DFT results

Crystal, Case, Theory, Remark, ⁶⁷Zn quadrupolar coupling constant C_Q [MHz]
reduced-density amorphous InGaZnO4 (ρ = 4.75 g cm⁻³), "Zn atom (bonded to 4 O at 1.87 to 2.10 Å), non-defective cell, melt-quench realization 2", LAK on r2SCAN geometries, such values missed their lab check; a learned potential made the glass, 19.7